HSE06 gives Ba2Zn2Ga2Cr7Sn2O22 (P-3m1) a calculated bandgap of 0.0 eV.